Sc4RhAg3 (P4/mmm)
functional: WC
DOS within ~0.2 eV of E$_{F}$: 0.887 states/eV per atom

Er$_{6}$In$_{2}$N (Fm$\bar{3}$m, #225), on the lattice of La6In2N
functional: v2-sregTM
spin polarization ratio near the Fermi energy: -79.52 %
maximum spin magnetic moment on a single atom: 2.607 Bohr magnetons

Ag$_{3}$Al$_{3}$Co$_{2}$ (P4/mmm, #123)
functional: MACE-MPA-0 (machine-learned potential)
mean atomic volume: 14.6 Å3/atom

ordered CoGa$_{0.2}$Al$_{0.8}$ (P4/mmm, #123)
functional: PBEsol
formation energy: -0.56 eV atom⁻¹

AgCdPdZn (F$\bar{4}$3m, #216)
functional: r2SCAN
compression modulus: 118 GPa

Lu$_{5}$OSe$_{4}$ (I4/mmm, #139)
functional: PBEsol
remark: without LO-TO splitting
highest-frequency Γ mode without LO–TO splitting: 445 cm-1

CH$_{3}$F (P2$_{1}$/c, #14), at 4 GPa
functional: G0W0+BSE
binding energy of the lowest zero-momentum exciton: 2.873 eV
RI at 589 nm (incl. excitons): 1.480

NiAg4Al5 (P3m1), -3% biaxial strain in the (0001) plane, other dimensions held
functional: v2-sregTM
DOS within ~0.2 eV of E$_{F}$: 0.363 states/eV per atom

Gd2Ag2In (P4/mbm)
functional: HSEsol
calculated electronic band gap: 0.00 eV

Be$_{4}$MgTe$_{5}$ (I$\bar{4}$m2, #119)
functional: r2SCAN
remark: doubtful
electron effective mass m*: 0.37 m0

ordered Hf$_{0.5}$Ti$_{0.5}$S$_{2}$ (I$\bar{4}$, #82)
functional: PET-MAD-S 1.6+D3(BJ) (machine-learned potential)
arithmetic mean of the Voigt and Reuss shear moduli: 8.32 GPa
polycrystalline Young's modulus (Hill): 21.23 GPa
elastic stiffness c11: 24.85 GPa
elastic stiffness c12: 4.97 GPa
elastic stiffness c13: 15.82 GPa
elastic stiffness c33: 28.10 GPa

Ga$_{2}$S$_{2}$Te (I4$_{1}$md, #109), -3% biaxial strain in the (110) plane
functional: PBEsol
remark: doubtful: two programs disagree under PBEsol
strain energy E$_{s}$: 8.748 meV atom⁻¹

W4Se5Te3 (P3m1)
functional: MACE-MPA-0 (machine-learned potential)
remark: doubtful: it includes the strain energy of another functional's geometry
formation energy: -0.36 eV atom⁻¹

U3O8 (Cmmm), started as C222
functional: HSE12s
total magnetic moment per atom: 0.18 μB/atom

Al$_{5}$Ni$_{2}$Pt$_{2}$Ru (P4mm, #99)
functional: PET-OMat-S (machine-learned potential)
arithmetic mean of the Voigt and Reuss shear moduli: 63.67 GPa
polycrystalline Young's modulus (Hill): 170.2 GPa
elastic stiffness c11: 211.7 GPa
elastic stiffness c12: 145.7 GPa
elastic stiffness c13: 154.9 GPa
elastic stiffness c33: 236.4 GPa

CuGa2PS2 (I-4m2)
functional: sX-LDA
calculated minimum vertical band gap: 1.525 eV
hole effective mass m$_{h}$* harmonically averaged over directions: 0.349 m0

Co$_{3}$Mn$_{4}$Pt (P4/mmm, #123), on the lattice of Mn4Co3Ni
functional: PBEsol
total magnetic moment per atom: 2.08 μB/atom

AuCuIn$_{2}$Pd$_{6}$ (P$\bar{1}$, #2), -0.8% biaxial strain in the (001) plane
functional: HSE06
calculated electronic band gap: 0.00 eV

C$_{4}$H$_{7}$BrINS$_{2}$ (Cc, #9)
functional: r2SCAN
formation energy: -0.17 eV atom⁻¹

I$_{2}$SeSr$_{2}$ (R$\bar{3}$m, #166)
functional: PBEsol+D3(BJ)
remark: without LO-TO splitting
highest-frequency Γ mode without LO–TO splitting: 172 cm-1

InGa3BP5 (R3m)
functional: MACE-MPA-0 (machine-learned potential)
mean atomic volume: 20.1 Å3/atom

LaMnNP (P4/nmm, #129)
functional: r2SCAN
remark: doubtful
formation energy: -1.24 eV atom⁻¹

Ge2BiSc3Te8 (Pm)
functional: r2SCAN+rVV10
formation energy: -0.79 eV atom⁻¹

CdCu$_{2}$S$_{2}$Se$_{2}$Si (C2, #5), +2.25% shear strain between [100] and [010]
functional: PBEsol+D3(BJ)
hole effective mass m$_{h}$* harmonically averaged over directions: 0.334 m0